tetragonal Ir2CoFe3Si2 (P-4m2, no. 115) by DFT (r2SCAN) → maximum magnetic moment on an individual atom 3.14 μ_B, saturation magnetic polarisation J_s 1.30 T, Fermi-level spin polarization magnitude 77 %, ferromagnetic stabilization energy relative to the lowest competing magnetic order 89 meV per magnetic atom
monoclinic AgP4Br (P21, no. 4) by hybrid DFT (HSE06) → calculated band-gap energy 1.12 eV
monoclinic WFeNdNaO6 (P21, no. 4) by r2SCAN+U (remark: 4f moments left out) → maximum magnetic moment on an individual atom 3.42 μ_B, saturation magnetic polarisation J_s 0.00 T, ferromagnetic stabilization energy relative to the lowest competing magnetic order -5 meV per magnetic atom
monoclinic Ga3Pd7 (C2/m, no. 12) by DFT (r2SCAN) → net spin moment 0.00 μB/atom